When Sc₂ZrRu₃ intermetallic (P-3m1, #164) (gap: HSE06) is calculated with r²SCAN, with independent particles, the layer thickness d (OD = 3, λ = 193 nm) is 38 nm, the n_film(193 nm) is 1.06 and the film extinction coefficient at 193 nm is 2.90.
When the scandium iridium boride ScIr₃B (Pm-3m, #221) (gap: HSE06) is calculated with r²SCAN, with independent particles, the layer thickness d (OD = 3, λ = 193 nm) is 54 nm, the n_film(193 nm) is 1.58 and the film extinction coefficient at 193 nm is 2.00.